Simulation summary

CdSb₂ [P3̄m1], lead substitutional on antimony (PbSb), 1 in 18
functional: r2SCAN
lattice parameter a: 4.218 Å
unit cell dimension c: 5.522 Å
doped-site bond distance d_avg, averaged over the 6 nearest neighbours: 3.108 Å
ΔV/V (per-atom volumes): 0.445 %

FePtPd3Ni3 [P-4m2], neutral Ni-on-Pt antisite, 32-atom cell
functional: r2SCAN
density of states within about 0.4 eV of the Fermi energy: 0.929 states/eV per atom
spin polarisation in the vicinity of the Fermi level: -67.55 %
net spin magnetic moment per cell: 28.73 μ_B
maximum spin magnetic moment on a single atom: 3.460 μ_B

YScIn6 [P4/mmm], Cd substituting for In (next to 8 In and 4 Y), 1 in 24
functional: HSE06
density of states within about 0.4 eV of the Fermi energy: 0.372 states/eV per atom

NbNiAs, film, in (100) orientation,, about 9 Å thick, with P for the outermost As
functional: MS1
density of states within about 0.2 eV of the Fermi energy: 0.531 states/eV per atom

V₂Cr₃ [I4/mmm]
functional: rMS-RPBEl
density of states within about 0.4 eV of the Fermi energy: 0.761 states/eV per atom

Zr₂MoAu [P4/mmm]
functional: WC
remark: doubtful: it includes the strain energy of another functional's geometry
E_form: -0.36 eV/atom

Co3Ga2Al [P4/mmm]
functional: PET-OMat-S (machine-learned potential)
bulk modulus B: 172 GPa

CoPt₅Ni₄ [P4/mmm]
functional: r2SCAN
calculated energy band gap: 0.00 eV

Mg2CdZn2Se5 [I-4m2]
functional: r2SCAN
calculated energy band gap: 1.99 eV

NdPd₃S₄ [Pm3̄n], neutral hydrogen interstitial defect (Hᵢ), 32-atom cell, from the pure elements
functional: r2SCAN
remark: doubtful: it includes the strain energy of another functional's geometry
defect formation energy: 0.61 eV

PbTe, (11-20) film, about 11 Å thick
functional: HSE06
ionization potential: 4.40 eV

RhPt [P4/nmm]
functional: r2SCAN
density of states within about 0.2 eV of the Fermi energy: 1.462 states/eV per atom
mean Fermi speed: 3.725 10⁵ m/s

Ni3GeS4 [I-42m]
functional: rev-vdW-DF2
density of states within about 0.4 eV of the Fermi energy: 0.750 states/eV per atom

Al₆PAs₃Sb₂ [Pm], neutral lithium interstitial defect (Liᵢ), 24-atom cell
functional: HSE06
calculated largest energy gap near the Fermi level: 1.440 eV
calculated E_LUMO − E_HOMO: 0.000 eV

Ba2SrAlO [P4/mmm]
functional: MACE-MPA-0 (machine-learned potential)
bulk modulus B: 35 GPa

CrAu₈Ag₂ [P1̄], (1 0 0) face, 9.8 Å film
functional: r2SCAN
remark: not the ground state
magnetization M: 0.38 μ_B/atom

V₃Te [Pm3̄n], iodine substitutional on tellurium (I_Te), 1 in 8
functional: r2SCAN
energy of substitution: 2.18 eV

V₄AlC₂P [P6̄m2], (112̄0) face, 5.9 Å film
functional: HSE06
calculated energy band gap: 0.00 eV

cubic perovskite BaNbO₃, tantalum substitutional on niobium (TaNb), 1 in 7
functional: HSE06
density of states within about 0.4 eV of the Fermi energy: 0.207 states/eV per atom

CsClF₆ [R3̄], (112̄0) face, 15.8 Å film
functional: LDA
ionization potential: 8.36 eV

W₃Se₂Te₄ [P3m1], indium substitutional on tungsten (InW) (site 2 of 3), 1 in 12
functional: r2SCAN
calculated E_LUMO − E_HOMO: 0.000 eV

Cs2CeCl6 [P-3m1], (0001) surface, 6.0 Å film
functional: PBEsol
ionization potential: 7.03 eV

ZrMoCN [P3], neutral Mo vacancy (6-fold site), 36-atom cell, from the pure elements
functional: TPSS
remark: doubtful: it includes the strain energy of another functional's geometry
defect formation energy: 2.53 eV

ZrV2Ga4 [I4/mmm]
functional: r2SCAN+D3(BJ)-ATM
density of states within about 0.2 eV of the Fermi energy: 0.327 states/eV per atom